DFT results

low-density amorphous structure of InGaZnO<sub>4</sub> at 5.53 grams per cubic centimetre, O atom (bonded to 1 In, 1 Ga and 1 Zn; 2.70 Å from the defect) at an O vacancy (charge +2; the missing O was bonded to 2 In, 1 Ga and 1 Zn; nearest metals Ga at 2.2 Å, In at 2.3 Å, In at 2.6 Å, Zn at 3.7 Å and Zn at 3.7 Å) | r2SCAN (remark: not checked against measurements; a learned potential made the glass; includes a lasting rearrangement of the glass; without the cell's charged background, about 0.2 eV higher per unit of positive charge; with the core hole its sign may differ) | initial-state O 1s core-level binding energy shift relative to the O average in the defect-free film: 0.48 eV | initial-state ΔBE(O 1s) vs. the same atom without the defect: 0.69 eV
the aqueous reaction H2O + Sn(OH)3(OGa(OH)2(H2O)) → Ga(OH)3(H2O) + Sn(OH)4, undissociated molecules at 1 mol/L in pure water, no explicit solvent | ωB97M-V/SMD//B3LYP-D4 (remark: checked against only a few measurements) | ΔG of reaction (25 °C): -2.6 kJ mol⁻¹ | electronic energy change of the reaction: 31.8 kJ mol⁻¹
copper (space group Fm-3m), calcium at a substitutional copper site at the extrinsic stacking fault on the (111) plane | RPBE on r²SCAN geometries (remark: not checked against measurements) | segregation energy at the site closest to the fault plane (negative = bound): -0.052 eV
interstitial H in a non-crystalline In-Ga-Zn mixed oxide (In:Ga:Zn = 5:1:6 by moles of metal), sample #1 (162 atoms), Fermi level at the CBM, relative to ½H<sub>2</sub> | HSE06 (relaxed in HSE06) (remark: a learned potential made the glass; not checked against measurements; the trap may ionise in a larger cell; includes a lasting rearrangement of the glass) | E<sub>form</sub> at the most stable site (OH beside 2 trapped e⁻, q = -1): 0.42 eV
gaseous POBr, name: bromooxophosphorus | CCSD(T)//ωB97X-D3(BJ) (remark: not checked against measurements) | IP_vert: 10.83 eV | adiabatic ionization energy: 10.67 eV | VEA: 1.15 eV | electron affinity E(optimized neutral) − E(optimized anion): 1.50 eV | vertical detachment energy (VDE) of the anion: 1.74 eV
a free-standing (101) film of 8 cation layers cut from polar orthorhombic (Pca21) Hf0.5Zr0.5O2, polar axis c, Hf and Zr in alternate planes, 1×2 cell, with 1 × (OH⁻ added on the positive face and H⁺ added on the negative face) per 74 Å² cell | PBEsol on r²SCAN+rVV10 geometries (remark: not checked against measurements; sensitive to the arrangement of H) | E<sub>vac</sub>(P+ face) − E<sub>vac</sub>(P− face): -0.62 eV
gaseous Ru(NMe2), name: (dimethylamido)ruthenium | r²SCAN-D4//ωB97X-D3(BJ) (remark: not checked against measurements; a ground state's spin is unsure) | adiabatic ionization energy: 6.67 eV
hydroxylated alpha-phase Al<sub>2</sub>O<sub>3</sub> (0001) with 15.3 × 10¹⁴ bridging OH groups per cm², surface O atom (bonded to 2 Al, and to Al of the adsorbate; level with the adsorbate-free surface's top heavy atom; one of 2 alike) beside the adsorbed product of the step O-H* + O-AlMeCl* → (O)2AlCl* + CH4 (earlier: AlMe2Cl monomer binds at O-H and loses Me as CH4), θ = 0.73 nm⁻² | r²SCAN ΔSCF on r²SCAN+rVV10 geometries (remark: its lab check passed, but had no case like this; the product may have lower forms) | O 1s core-level binding energy (CLBE, from the surface's pre-adsorption vacuum level, aligned to one measured peak): 534.23 eV | ΔE<sub>B</sub>(O 1s) relative to the substrate line: -0.01 eV | initial-state O 1s chemical shift referenced to the substrate signal: -0.46 eV | O 1s final-state shift vs. the substrate line: 0.45 eV